Computed values

formula, symmetry, method, other spins edge below the valence band top [eV], other spins edge above the conduction band bottom [eV]
CsPuAs2O8, "P-3, no. 147", r2SCAN+U, 0.16, 0.49